First-principles data

Calculations on TiV₂Si₂C₅ (#156) (on the lattice of TiNb2Si2C5) with hybrid DFT (HSE06) yield a computed band gap of 0.00 eV. Calculations on Hg₃Zn₃S₄Te₂ (#8) with optB88-vdW (remark: doubtful: the gap is so narrow that the bands may be crossed or inverted) yield a computed band gap of 0.06 eV.